Calculated properties

PBEsol+SOC gives Ta3CuZn2 in P4/mmm a DOS near E_F (about ±0.2 eV) of 0.565 states/eV per atom.
SOGGA11 predicts that ilmenite-type NaNbO₃ in R-3 has a lowest zone-centre optic mode frequency (negative when imaginary) of 138.4 cm-1, an average high-frequency dielectric constant of 3.564, an orientationally averaged refractive index in the long-wavelength limit of 1.888 and a Δn (n_e − n_o) of -0.432.
PBEsol predicts that KLi2VO4 in I-42m has a conduction-band effective mass of 4.24 m0.
HSEsol predicts that Al₄S₄SeTe in Cm (biaxially strained by -1.5% in the (100) plane) has a theoretical band gap E_g of 1.4 eV.